LDA predicts that the (010) surface of Zn2SnAs3 (Cc) (6.1 Å film) (remark: doubtful: it includes the strain energy of another functional's geometry) has an E_surf of 0.86 J/m^2.

r²SCAN predicts that AlZn₂Pt₄La (R3̄m, No. 166) has a D(E) averaged from about 0.2 eV below to about 0.2 eV above EF of 0.420 states/eV per atom.

SevenNet-l3i5 (machine-learned potential) gives FeSr₂BaO₅ (Immm, No. 71) (remark: without LO-TO splitting) a maximum zone-center phonon frequency (no LO-TO splitting) of 507 cm⁻¹.

rVV10 predicts that a 2D form of CrTa₂S₅Se (Cm, No. 8) (layer number N = 1) has a net magnetic moment μ of 0.22 Bohr magnetons per atom.

GGA-PBEsol gives the (110) surface of Ta5Nb3 (P4/mmm) (7.0 Å film) an electron work function of 4.80 eV.

PBEsol+D3(BJ) predicts that a neutral H interstitial in Ca3InN3 (P63/m) (28-atom cell) has a total magnetization of the cell of 0.937 Bohr magnetons and a maximum spin magnetic moment on a single atom of 0.105 Bohr magnetons.

PET-MAD-S 1.6 (machine-learned potential) predicts that a (001)-oriented surface of Mo₂V (C2/m, No. 12) (13.1 Å thin film) has an E_surf of 3.00 J/m^2.

LDA predicts that substitutional Mg on the In site (site 4 of 5) in GaIn₅P₂Sb₄ (Pmm2, No. 25) (substituted fraction x = 1/10) (remark: doubtful: it includes the strain energy of another functional's geometry) has a substitution energy of 0.00 eV.

PET-OMat-S (machine-learned potential) gives a neutral Ti vacancy (site 2 of 2) in Ti4GeC2P (P-6m2) (32-atom cell, from the pure elements) an E_form of 4.57 eV.

r²SCAN predicts that a (100)-oriented surface of SnAuSb₂ (Cmmm, No. 65) (11.8 Å thin film) has an E_surf of 0.26 J/m^2.

SevenNet-0 (machine-learned potential) gives Zr3Ni4BiAsSb2 (I222) a Hill-averaged shear modulus GH of 42.28 GPa, a VRH Young's modulus of 113.2 GPa, a highest phonon frequency at q = 0 for the cell used in the calculation of 225.0 cm⁻¹, a Zr₃Ni₄Bi₂Sb₂–Zr₃Ni₄As₂Sb₂ mixing energy (I4̄2m endmembers as reference) of 5.345 meV per atom, a ν (Hill average) of 0.338 and a polycrystalline longitudinal sound velocity of 4.735 km s⁻¹.

mBEEF gives a neutral vacancy on the P sublattice (site 2 of 5) in Al₃Ga₅P₈ (Pmm2, No. 25) (calculated in a cell of 32 atoms) (remark: doubtful: the moment doesn't fit the electron count, so bands are partly filled on this k-mesh) a total magnetization of the cell of 0.889 Bohr magnetons and a maximum spin magnetic moment on a single atom of 0.125 Bohr magnetons.